Calculated properties

PtSr₆Sb₂ (P6̄2m) was studied in r2SCAN+rVV10, where its Vzz at the Pt nucleus equals 16.7 ×10²¹ V/m², its η of the EFG at Pt equals 0.00, its Vzz at the Sb nucleus equals -0.18 ×10²¹ V/m², its magnitude of the Sb quadrupole coupling constant equals 2.41 MHz and its highest Sb NQR frequency equals 0.724 MHz.

Within DFT-r2SCAN, Hg₃YCs₂F₁₂ (R3̄m) is found to have a Vzz at the Hg nucleus of -5.40 ×10²¹ V/m², a η of the EFG at Hg of 0.79, a magnitude of the Hg quadrupole coupling constant of 50.5 MHz and a highest Hg NQR frequency of 27.8 MHz.

Within DFT-r2SCAN, Sc2PtAu (Pmc21) is found to have a Vzz at the Pt nucleus of -18.7 ×10²¹ V/m², a η of the EFG at Pt of 0.47, a Vzz at the Au nucleus of -20.0 ×10²¹ V/m², a η of the EFG at Au of 0.86, a magnitude of the Au quadrupole coupling constant of 264 MHz and a highest Au NQR frequency of 147 MHz.

In₂PtPd₅ (Pbam) was studied in DFT-r2SCAN, where its Vzz at the Pt nucleus equals -8.55 ×10²¹ V/m² and its η of the EFG at Pt equals 0.15.

Within DFT-r2SCAN, HgCoS₄C₄N₄ (I4̄) is found to have a Vzz at the C nucleus of -3.47 ×10²¹ V/m².

Within DFT-r2SCAN, FeCoIr (I4mm) is found to have a Vzz at the Ir nucleus of 2.96 ×10²¹ V/m², a η of the EFG at Ir of 0.00, a magnitude of the Ir quadrupole coupling constant of 58.4 MHz and a highest Ir NQR frequency of 29.2 MHz.

Au₂Y₆C (P2₁/c) was studied in DFT-r2SCAN, where its Vzz at the Au nucleus equals 8.58 ×10²¹ V/m², its η of the EFG at Au equals 0.42, its magnitude of the Au quadrupole coupling constant equals 114 MHz and its highest Au NQR frequency equals 58.4 MHz.

Within DFT-r2SCAN, Au₅Pt (Cmmm) is found to have a Vzz at the Pt nucleus of -4.07 ×10²¹ V/m² and a η of the EFG at Pt of 0.26.

Within r2SCAN+rVV10, SnGa₂HgCl₈ (R3̄m) is found to have a Vzz at the Hg nucleus of -1.29 ×10²¹ V/m², a η of the EFG at Hg of 0.00, a magnitude of the Hg quadrupole coupling constant of 12.0 MHz and a highest Hg NQR frequency of 6.02 MHz.

Within DFT-r2SCAN, SrMgAu2 (R-3m) is found to have a Vzz at the Au nucleus of 18.3 ×10²¹ V/m², a η of the EFG at Au of 0.00, a magnitude of the Au quadrupole coupling constant of 241 MHz and a highest Au NQR frequency of 121 MHz.

Within DFT-r2SCAN, GaAuSc (P6̄m2) is found to have a Vzz at the Au nucleus of 34.6 ×10²¹ V/m², a η of the EFG at Au of 0.00, a magnitude of the Au quadrupole coupling constant of 457 MHz and a highest Au NQR frequency of 229 MHz.

ZnPt₃SrB (P6/mmm) was studied in DFT-r2SCAN, where its Vzz at the Pt nucleus equals 15.2 ×10²¹ V/m² and its η of the EFG at Pt equals 0.54.